Computed values

bare, unpassivated (001) surface of the monoclinic polymorph of HfO$_2$, surface Hf atom (bonded to 5 O, and to 3 F of the adsorbate; 1.1 Å below the adsorbate-free surface's top heavy atom) beside intact adsorbed WF6, 0.95 nm⁻² coverage by r2SCAN+rVV10 (remark: the surface is metastable, as it has a lower form; at best metastable, as a reacted form is lower; a bond of the surface opens) → min. Hf-O bond distance 1.98 Å, maximum Hf–O bond length 2.33 Å, shortest Hf–F bond length to the adsorbate 2.30 Å, longest Hf–F bond length to the adsorbate 2.37 Å